First-principles data

compound; space group; case; method; work function φ [eV]
MnNbN; P4/nmm, no. 129; (110) slab; DFT (r2SCAN); 3.6